GaInAsSb [P3m1], +1.5% biaxial strain in the (11-20) plane / PET-MAD-S 1.6 (machine-learned potential) (remark: without LO-TO splitting) / top zone-centre optical mode 254 cm-1
BiSCl [P3m1] / HSE06+D3(BJ) (remark: without LO-TO splitting) / top zone-centre optical mode 279 cm-1
ScTaB2 [Amm2] / SevenNet-l3i5 (machine-learned potential) (remark: without LO-TO splitting) / top zone-centre optical mode 579 cm-1
La2Ag2Al [Immm] / GGA-PBEsol (remark: without LO-TO splitting) / top zone-centre optical mode 253 cm-1
ScZrRh2 [Fm-3m] / HSE (remark: without LO-TO splitting) / top zone-centre optical mode 248 cm-1
AuBO2 [Cc], with the lattice vectors of AgBO2 / GGA-PBEsol (remark: without LO-TO splitting) / top zone-centre optical mode 1332 cm-1
Sr2AlBiO6 [I4/m] / r²SCAN (remark: without LO-TO splitting) / top zone-centre optical mode 730 cm-1
ZnTl2 [I4/mcm] / PET-OMat-S (machine-learned potential) (remark: without LO-TO splitting) / top zone-centre optical mode 113 cm-1
Hg4SnS4Te [R3m] / r²SCAN (remark: without LO-TO splitting) / top zone-centre optical mode 215 cm-1
Ti3MoN2 [Imma], with the lattice vectors of HfTi3N2 / MACE-MPA-0 (machine-learned potential) (remark: without LO-TO splitting) / top zone-centre optical mode 516 cm-1
VRu2Si [Fm-3m], at p = 2.5 GPa / DFT-LDA (remark: not the ground state; without LO-TO splitting) / top zone-centre optical mode 315 cm-1
Ca2GeTe2F2 [P-4m2] / HSE (remark: without LO-TO splitting) / top zone-centre optical mode 289 cm-1